Simulation summary

Compound, Symmetry, System, Theory, Remark, Result
"splitting of CH3CH* into CH3* and CH* on the silicon-terminated (021) face of ZrSi2 (c the shortest axis, b the longest)", -, -, rev-vdW-DF2, -, "transition-state C–C bond length for the bond being broken 2.32 Å; imaginary frequency of the transition state (magnitude, rigid slab) 418 1/cm; Bader charge on the adsorbate in the transition state (net) -1.50 e; zero-point energy contribution to the forward activation barrier -0.10 eV"
elementary step Mo(NH2)(CO)* → Mo(NH2)* + CO* on the Mo/N termination of β-Mo2N(001), -, -, harmonic transition-state theory on RPBE//rev-vdW-DF2, -, log₁₀ of the forward rate constant kf (s⁻¹) at 200 °C 7.2; log₁₀ of the forward rate constant kf (s⁻¹) at 300 °C 8.2; log₁₀ of the forward rate constant kf (s⁻¹) at 400 °C 9.0
bare (0001)-oriented ruthenium surface, -, "ordered monolayer of the thiol C11H24S (R-SH → RS* + ½ H2, R = undecyl), surface density 3.97 molecules per nm², 1 in each cell", optB88-vdW on rev-vdW-DF2 geometries, not checked against measurements, "average reaction energy per adsorbate (uncoated surface and gas as reference, negative = favourable) -3.27 eV"
the reaction CH2CCC* → CH2C* + C2* on Ni/Si-terminated NiSi(111), -, -, r2SCAN+rVV10//rev-vdW-DF2, "the same calculation in rev-vdW-DF2 missed its lab check; the surface itself rearranges; the barrier may be far too high, as the path may not begin at the reactant's lowest pose", "forward barrier Ea,fwd, referenced to the adsorbed reactant 2.25 eV"
metathesis reaction WCl5 + Si2H6 → WHCl4 + SiH3SiH2Cl in the gas phase, -, -, PW6B95-D3(BJ)//ωB97X-D3(BJ), not checked against measurements; strong spin-orbit coupling is left out, 298 K activation enthalpy for the doublet channel measured from the separated-reactant asymptote 45.5 kJ/mol
α-quartz SiO2, P3221, "C on O's site, net spin 1 μB at charge -1 and 0 μB at charge -2", DFT-HSE06, such values missed their lab check, "E_rel (q = -1, from the q = -2 geometry) 1.74 eV; E_rel (q = -2, from the q = -1 geometry) 2.37 eV"
reaction of the HF2⁻ anion with GeH(GeH3)(SiH3)–SiH3 (model compound for SiGe) that cleaves the Ge–Si linkage in water, -, "with 3 extra water molecules treated explicitly, 1 mol L⁻¹ etchant, direct pathway involving no adduct", ωB97M-V/SMD//B3LYP-D4, this method missed its lab check; ωB97M-V's barriers for Ge and SiGe are far above those from measured etch rates, "overall free-energy barrier ΔG‡ (25 °C, largest climb from the reactants or any earlier minimum) 167.4 kJ/mol; log₁₀(k_TST/s⁻¹) per bond (25 °C, [etchant] = 1 M) -16.5; log_10 of the second-order transition-state theory rate constant per bond in M⁻¹ s⁻¹ (25 °C, dilute limit) -16.5"
gaseous CrH, -, name: chromium monohydride, ωB97X-D3(BJ), -, stockholder (Hirshfeld) charge on Cr 0.22 e; stockholder (Hirshfeld) charge on H -0.22 e; Hirshfeld ρs(Cr) 5.02; Hirshfeld ρs(H) -0.02
6-cation-layer free-standing (001) slab of C2/m θ-Al2O3, -, "Miller indices referred to a 11.8 × 2.9 × 5.6 Å cell, 2×1 surface cell, 2 HF adsorbed per 34 Å² cell on each surface", one-shot HSE06 on r2SCAN+rVV10 orbitals and geometries, not checked against measurements; sensitive to the arrangement of H, "ΔIP vs. bare film (bulk VBM reference, mean of both surfaces) 0.06 eV"
amorphous indium gallium zinc oxide with an atomic ratio of In:Ga:Zn = 3:2:1, -, "In atom (bonded to 6 O at 2.11 to 2.57 Å), sample 2, generated by quenching, no defect introduced", LAK on r2SCAN geometries, "such values missed their lab check, which had only other elements; a learned potential made the glass", ¹¹⁵In NMR quadrupolar coupling parameter C_Q 282 MHz
amorphous indium gallium zinc oxide with an atomic ratio of In:Ga:Zn = 3:1:1, -, "O atom (bonded to 3 In and 1 Ga; 2.72 Å from the defect) at interstitial H (charge -1; as H on metal; nearest metals In at 1.8 Å, In at 2.2 Å, Ga at 2.9 Å, In at 3.0 Å and Zn at 3.7 Å)", DFT-r2SCAN, such values missed their lab check; a learned potential made the glass; usually not the lowest form at this charge; includes a lasting rearrangement of the glass, oxygen-17 quadrupolar coupling C_Q 1.86 MHz; asymmetry parameter of the nuclear quadrupole interaction 0.33
the gas-phase dissociative ionization e⁻ + FeF → Fe⁺ + F + 2 e⁻, -, -, r2SCAN-D4//ωB97X-D3(BJ), not checked against measurements; a ground state's spin is unsure, 0 K thermochemical limit for the reaction 12.80 eV
"SiCl4 adsorbed on bare Ge(111), with adatoms and rest atoms (2×2)", -, "coverage 0.60 per nm², intact", r2SCAN+rVV10, "at best metastable, as a reacted form is lower in r2SCAN+rVV10", net charge of the adsorbed species by Bader partitioning -0.06 e; vacuum level shift ΔE_vac due to adsorption -0.03 eV
CH2CHCH adsorbed on Si-terminated PtSi(011) (axes b < a < c), -, -, rev-vdW-DF2, -, net charge of the adsorbed species by Bader analysis -1.25 e; ΔΦ_ads at an area of 1.58 nm² per adsorbate -0.37 eV; upper end of the adsorbate's harmonic vibrational spectrum 3030 1/cm
first intermediate in the aqueous cleavage of the Si-Ge bond of SiH(GeH3)F-GeH3 (a cluster model of SiGe) by water, -, "3 further explicit waters, in pure water, associative path; at this point: adduct", B3LYP-D4/C-PCM, -, interatomic distance r(Si-Ge) for the bond to the departing group 2.403 Å; d(Si–O) of the new bond 1.877 Å; angle between the newly formed bond and the leaving-group bond 90 °
gas-phase dissociation SiH2Et2 → SiH2Et + C2H5, -, -, CCSD(T)//ωB97X-D3(BJ), not checked against measurements, bond dissociation energy D_0 3.64 eV
"antipolar orthorhombic (Pbca) ZrO2 with Al on 6.25% of cation sites, compensating vacancies on 1.56% and uncompensated vacancies on 1.56% of O sites", -, "fully relaxed Zr30Al2O62 supercell, one special quasi-random structure", r2SCAN+rVV10, -, cell volume divided by the number of cation sites 33.22 Å³
TaCl5, C2/m, -, RPBE//rev-vdW-DF2, not checked against measurements; has imaginary modes, "free energy of formation at 200 °C from solid tantalum and Cl2 gas at 1 bar, with harmonic phonons -0.967 eV atom⁻¹; free energy of formation at 300 °C from solid tantalum and Cl2 gas at 1 bar, with harmonic phonons -0.904 eV atom⁻¹; free energy of formation at 400 °C from solid tantalum and Cl2 gas at 1 bar, with harmonic phonons -0.842 eV atom⁻¹"
unfunctionalized (10-10) face of ZnO in the wurtzite structure, -, "Hf atom (in Cl2Hf; bonded to 2 Cl, and to 4 O of the surface) of the adsorbed product of the step HfCl3* → HfCl2* + Cl* (earlier: HfCl4 dissociates at its bond to Cl), adsorbate coverage of 0.75 per nm²", r2SCAN on r2SCAN+rVV10 geometries, the product may have lower forms, ground-state q_Bader(Hf) 2.53 e; Bader charge of Hf with the core hole (hole charge included) 2.61 e; Bader electron gain ΔN of the adsorbate in response to core ionization (overestimates the transferred charge) 0.64
an O vacancy in amorphous In-Ga oxide (In:Ga = 1:2), -, -, HSE06 (relaxed in HSE06), a learned potential made the glass; not checked against measurements, "sample-to-sample σ of the long-range Em referenced to the deepest site, q = +2 0.36 eV"
Ru in place of one Rh atom 5.2 Å below the Rh(110) surface, -, -, r2SCAN+rVV10 on rescaled rev-vdW-DF2 geometries, the same calculation in rev-vdW-DF2 missed its lab check on pure metals, "substitution energy E_sub (Ru on the Rh site, elemental solid reference states) 0.04 eV"
interstitial H near the interfaces of the HfO2/SiO2 stack on Si(001), -, "1.0 Å into Si from interface 1, upper Si(001)/SiO2 interface, 2 Si bonds at q = +1, 1 Si bonds at q = -1", DFT-HSE06, one site in one model; shallow levels aren't counted; probably a metastable form; its depth differs with its charge, stable charge state q for EF = EV (Si) 1 e; equilibrium defect charge for the Fermi level at EC of Si -1 e
gaseous FeI, -, name: iron monoiodide, ωB97M-V//ωB97X-D3(BJ), "not checked against measurements; a ground state's spin is unsure; probably a little low, as the bonds to iodine come out too short", E(neutral) − E(anion) with both at the neutral equilibrium geometry 1.85 eV
gaseous SiClF3, -, 10 Pa in 100 Pa of N2, unimolecular rate theory on CCSD(T)//PBE0-D3(BJ), the same calculation in ωB97M-V missed its lab check on main-group rates, log10 of the upper limit to the total single-step unimolecular decomposition rate in s⁻¹ at 100 °C -51.3; log10 of the upper limit to the total single-step unimolecular decomposition rate in s⁻¹ at 200 °C -37.1; log10 of the upper limit to the total single-step unimolecular decomposition rate in s⁻¹ at 300 °C -28.0; log10 of the upper limit to the total single-step unimolecular decomposition rate in s⁻¹ at 400 °C -21.7